DFT results

Q: What does GGA-PBEsol give for LuTa2Ru3 (P4/mmm)?
A: The min. optical phonon freq. at Γ (imag. as negative) is 75.24 cm-1, the basal-plane ρe-ph at 300 K is 51.39 uOhm cm, the c-axis electron-phonon resistivity at 300 K is 72.64 uOhm cm, the electron-phonon coupling constant λ is 0.778 and the electronic mean free path at T = 300 K is 3.768 nm.